Simulation summary

| Crystal | System | Theory | Remark | log10(ν / s⁻¹) of the reaction out of the adsorbed state at 250 °C | log10[k(250 °C)/s⁻¹] for the adsorbed precursor state reacting |
|---|---|---|---|---|---|
| amorphous Al2O3 with 7.2 OH per nm² | reaction O-[C3H9Si]* + Mo(NMe2)4 → O-Mo(NMe2)3* + [C3H9Si]NMe2 (Mo(NMe2)4 = tetrakis(dimethylamido)molybdenum) at a full inhibitor layer of (dimethylamino)trimethylsilane (bound by SiMe3(NMe2) + H* → SiC3H9* + C2H7N; 2.7 per nm²), less one molecule per cell,, 1.11 nm² cell, gas at 10 Pa | transition-state theory on r2SCAN+rVV10 | not checked against measurements; an unconfirmed saddle; one patch of a glass that a learned potential made; the slab has a lower form; with estimated vibrations | 10.2 | -8.8 |
| amorphous SiO₂ with 4.1 OH/nm² | reaction O-[C3H9Si]* + Ru(EtCp)2 → O-Ru(EtCp)* + [C3H9Si]EtCp (Ru(EtCp)2 = bis(ethylcyclopentadienyl)ruthenium) at a full inhibitor layer of hexamethyldisilazane (bound by SiMe3(NHSiMe3) + H* → SiC3H9* + SiC3H11N; 2.8 per nm²), less one molecule per cell,, 1.45 nm² cell, gas at 10 Pa | transition-state theory on r2SCAN+rVV10 | not checked against measurements; a higher saddle may lie on the way; from a constrained structure, not a true saddle; one patch of a glass that a learned potential made; the slab has a lower form; with estimated vibrations | 11.1 | -25.3 |